Computed values

Crystal, System, Method, Remark, Result
"hydroxylated (101) surface of α-cristobalite SiO₂, 4.9 OH nm⁻², all single silanols", "reaction O-VOCl2* + H → O-VOCl* + HCl (ligand's removal by a hydrogen atom; following O-H* + VOCl3 → O-VOCl2* + HCl; the grafted V is bonded to one O of the surface), 1.63 nm² cell", r2SCAN+rVV10, not checked against measurements, "activation barrier (from the adsorbed state) 0.02 eV; transition-state energy (relative to the separated reactants) -0.02 eV; reverse barrier (from the adsorbed products) 1.78 eV; overall barrier (largest rise from any state to a later one, desorption included) 0.39 eV"
one-SH-one-H-per-dimer Ge(100)-(2×1) with all SH on the same side of the row, "etch step (*Ge)2(*GeH)Ge(SH) + HF(g) → (*Ge)2GeF(SH) + *GeH2 (HF breaking the Ge-Ge dimer bond), at a site where one Ge atom starts bonded to S at 2.26, Ge at 2.45, Ge at 2.46, Ge at 2.50 Å, 1.28 nm² cell", HSE06-D3(BJ)//r2SCAN+rVV10, r2SCAN+rVV10 missed its lab check on barriers, activation barrier (from the adsorbed state) 1.67 eV; transition-state energy (relative to the separated reactants) 1.23 eV; reverse barrier 1.47 eV
(110)-oriented silicon in which every top surface atom carries one H atom, "etch step (*Si)(*SiH)2SiBr + H2O(g) → (*Si)(*SiH)SiBr(OH) + *SiH2 (H2O breaking the Si-Si chain bond), 1.25 nm² cell", r2SCAN+rVV10, this method missed its lab check on barriers, activation barrier (from the adsorbed state) 2.41 eV; transition-state energy (relative to the separated reactants) 2.22 eV; reverse barrier 1.57 eV